DFT results

Compound, Symmetry, System, Theory, Remark, Result
In5AlN5As, P3m1, "Zn replacing Al, 1 of 4 replaced", DFT-r2SCAN, doubtful, substitution energy 1.9 eV
AgSnMnTe3(001) surface, P21/m, 9.3-Å-thick slab, DFT-PBEsol, -, electron work function 4.7 eV
Y2PdAs2(11-20) surface, P63mc, 4.2-Å-thick slab, DFT-PBEsol, -, nearest-neighbor distance averaged over all atoms 2.696 Å; z_max − z_min of the slab's atomic positions 2.351 Å; min. internuclear distance 2.550 Å
TiSnS2Se2, C2/m, -, optB88-vdW, -, density of states within about 0.4 eV of the Fermi energy 0.339 states/eV per atom
RhPd3, Pm-3m, "neutral Rh-on-Pd antisite, 32-atom cell", DFT-r2SCAN, -, density of states within about 0.4 eV of the Fermi energy 1.596 states/eV per atom
AuCu5Zn2, Pbam, "neutral Zn vacancy defect, 32-atom supercell, elemental reference states", r2SCAN+SOC, -, defect formation energy 1.2 eV
Sr2UCu2S5, C2/m, "(010) surface, 3.9 Å film", DFT-PBEsol, -, nearest-neighbor distance averaged over all atoms 2.357 Å; z_max − z_min of the slab's atomic positions 4.517 Å; min. internuclear distance 2.180 Å
Pb3SnSe3Te, P4mm, "neutral Pb-on-Te antisite defect, 32-site supercell", DFT-HSE06, -, calculated energy gap between occupied and unoccupied states 0.000 eV